Computed values

4H-silicon carbide, point defect Hf_Si, polytype 4H, quasicubic silicon site, 1×10^20 charge-neutral defects per cm³, mean over all directions; PBEsol (partly with r2SCAN force constants) + T-matrix and Boltzmann transport (remark: the same calculation in r2SCAN missed its lab check; from a small supercell, whose images affect the defect strongly); decrease in the lattice contribution to the thermal conductivity at 300 K 70 %; increase in thermal resistivity at 300 K 5.5 m K/kW
B1 magnesia, point defect As_Mg, charge +1, defect conc. 1E20 cm-3, w/o free-carrier scattering; r2SCAN + T-matrix and Boltzmann transport (remark: this method missed its lab check on dopants that give free carriers; the defect's scattering is probably a little low); decrease in the lattice contribution to the thermal conductivity at 300 K 20 %; increase in thermal resistivity at 300 K 4.6 m K/kW
β-Ga2O3 [C2/m], Hf on Ga's site, octahedral Ga site, charge +1, no free-carrier scattering, 1e20 defects/cm³, averaged over directions; HSE06 (partly with r2SCAN force constants) + T-matrix and Boltzmann transport (remark: the same calculation in r2SCAN missed its lab check on dopants that give free carriers; the defect's scattering is probably a little low; probably a little high, from the phonon mesh); decrease in the lattice contribution to the thermal conductivity at 300 K 19 %; increase in thermal resistivity at 300 K 14 m K/kW
ZnInGaO4 [R3m], interstitial Fe, ordered model, charge +3, 5 unpaired electrons, no free-carrier scattering, 1e20 defects/cm³, averaged over directions; HSE06 (partly with r2SCAN force constants) + T-matrix and Boltzmann transport (remark: the same calculation in r2SCAN missed its lab check on dopants that give free carriers; the defect's scattering is probably a little low; leaves out scattering by the defect's spin or reorientation; the real, disordered material conducts heat much less well; probably a little high, from the phonon mesh); decrease in the lattice contribution to the thermal conductivity at 300 K 36 %; increase in thermal resistivity at 300 K 22 m K/kW
zinc blende indium monophosphide, Er-for-In substitution, charge state 0, 1×10²⁰ defects per cm³; PBEsol (partly with r2SCAN force constants) + T-matrix and Boltzmann transport (remark: the same calculation in r2SCAN missed its lab check); decrease in the lattice contribution to the thermal conductivity at 300 K 60 %; increase in thermal resistivity at 300 K 29 m K/kW
cubic diamond (carbon), point defect N_C, charge -1, defect conc. 1E20 cm-3, w/o free-carrier scattering; PBEsol (partly with r2SCAN force constants) + T-matrix and Boltzmann transport (remark: the same calculation in r2SCAN missed its lab check on dopants that give free carriers; from a small supercell, whose images affect the defect strongly); decrease in the lattice contribution to the thermal conductivity at 300 K 59 %; increase in thermal resistivity at 300 K 0.63 m K/kW
2H-aluminum nitride, point defect Fe_Al, charge state 0, 5 unpaired spins, defect concentration 1e20 cm⁻³, isotropic average; HSE06 (partly with r2SCAN force constants) + T-matrix and Boltzmann transport (remark: the same calculation in r2SCAN missed its lab check; leaves out scattering by the defect's spin or reorientation); decrease in the lattice contribution to the thermal conductivity at 300 K 41 %; increase in thermal resistivity at 300 K 2.1 m K/kW
corundum (aluminium oxide), point defect Ge_Al, q = +1, defect density 1×10²⁰ cm⁻³, without phonon-carrier scattering, orientational average; PBEsol (partly with r2SCAN force constants) + T-matrix and Boltzmann transport (remark: the same calculation in r2SCAN missed its lab check on dopants that give free carriers; the defect's scattering is probably a little low); decrease in the lattice contribution to the thermal conductivity at 300 K 13 %; increase in thermal resistivity at 300 K 4.1 m K/kW